Calculated properties

r2SCAN meta-GGA predicts that the LaZn2Al2(112) surface (space group I4/mmm) has a specific surface energy of 1.18 J m-2.